ZrO$_2$($\bar{1}$11) (monoclinic, hydroxylated, bridging OH at 4.5 nm⁻²), Cl atom (bonded to Si; accepting an H bond from O) of intact adsorbed Si(nPr)Cl3, surface concentration Γ = 0.75 nm⁻² / r2SCAN ΔSCF on r2SCAN+rVV10 geometries (remark: its lab check passed, but had no case like this; partly dissociated, with a bond stretched by over 18%; at best metastable, as a reacted form is lower; a bond of the surface opens) / BE(Cl 2p3/2) relative to E$_{vac}$ of the surface prior to adsorption (single-line experimental calibration): 203.04 eV